Calculated properties

formula; symmetry; case; functional; remark; highest phonon wavenumber at q = 0 (without LO–TO splitting) [1/cm]
tetragonal Li8Hg; #139; -; PET-OMat-S (machine-learned potential); without LO-TO splitting; 325
tetragonal Ta2P; #140; -; PET-MAD-S 1.6 (machine-learned potential); without LO-TO splitting; 387
Fe2Pt3Ni2; I4mm; -; PET-OMat-S (machine-learned potential); without LO-TO splitting; 248
cubic UCo4In; #216; -; PET-OMat-S (machine-learned potential); without LO-TO splitting; 305
MgZnO2; P3m1; -; DFT-PBEsol; without LO-TO splitting; 535
tetragonal NaAlSi; #129; -; DFT-r2SCAN; without LO-TO splitting; 413
rhombohedral LiNiC2O6; #148; -; DFT-PBEsol; without LO-TO splitting; 1376
rhombohedral C4H6N4O4; #148; at p = 4 GPa; r2SCAN+D3(BJ); without LO-TO splitting; 3532
Mg4NiPd2Ag; R-3m; -; PET-OMat-S (machine-learned potential); without LO-TO splitting; 282
rhombohedral Mo2HfVN4; #160; -; SevenNet-l3i5 (machine-learned potential); without LO-TO splitting; 683
orthorhombic ScZr4In; #65; -; DFT-PBEsol; without LO-TO splitting; 198
monoclinic PtAg2Sn4; #12; -; DFT-PBEsol; without LO-TO splitting; 179
orthorhombic BaYNaTe3; #63; -; DFT-PBEsol; without LO-TO splitting; 238
CsNa2TaSe4; I-42m; -; PET-MAD-S 1.6+D3(BJ) (machine-learned potential); without LO-TO splitting; 277
rhombohedral Ti4Mo3; #166; -; SevenNet-0 (machine-learned potential); without LO-TO splitting; 234
Ag2HgSiS2Se2; C2; -; PET-MAD-S 1.6 (machine-learned potential); without LO-TO splitting; 489
cubic BeZrIrAl; #216; -; DFT-PBEsol; without LO-TO splitting; 362
orthorhombic KNaTa2O6; #38; +1.5% equibiaxial strain in (100); DFT-PBEsol; without LO-TO splitting; 882
orthorhombic Ag6Au2In; #71; -; MACE-MPA-0 (machine-learned potential); without LO-TO splitting; 127
tetragonal CsBe4As3; #123; -; DFT-PBEsol; without LO-TO splitting; 548
rhombohedral ScCu3AlO6; #160; -; MACE-MPA-0 (machine-learned potential); without LO-TO splitting; 569
ScHfP2; R-3m; -; DFT-r2SCAN; without LO-TO splitting; 367
cubic Na2CdZnF6; #225; -; PET-MAD-S 1.6 (machine-learned potential); without LO-TO splitting; 564
TlIrS2; P63/mmc; -; DFT (LDA); without LO-TO splitting; 348
tetragonal Pb2LiCuS2F2; #115; -; SevenNet-0 (machine-learned potential); without LO-TO splitting; 367
tetragonal Na2TlPTe4; #121; -; DFT-PBEsol; "doubtful: it relaxed to a cell whose proportions differ from the given one's by over 8%; without LO-TO splitting"; 334
tetragonal IrRh6Cd; #123; -; DFT-PBEsol; without LO-TO splitting; 239
monoclinic Lu2OS2; #14; -; SevenNet-0 (machine-learned potential); without LO-TO splitting; 510
trigonal PdAu2CuIn2; #156; -; PET-OMat-S (machine-learned potential); without LO-TO splitting; 156
FeC4N6; P42/mnm; -; PET-OMat-S+D3(BJ) (machine-learned potential); without LO-TO splitting; 2370
orthorhombic Cs2Na2HfTe4; #21; -; MACE-MPA-0 (machine-learned potential); without LO-TO splitting; 223
tetragonal TaRh; #123; -; BEEF-vdW; without LO-TO splitting; 194